| crystal | symmetry | system | functional | cell length a [angstrom] | c-axis lattice parameter [angstrom] | density [g/cm3] | average nearest-neighbour interatomic distance [angstrom] | shortest bond length from Te to its first coordination sphere [angstrom] | maximum distance from Te to its first-shell neighbors [angstrom] |
|---|---|---|---|---|---|---|---|---|---|
| CdMn3Te4 | P-3m1 | at 6 GPa | PBE | 4.011 | 12.86 | 7.298 | 2.797 | 2.764 | 2.956 |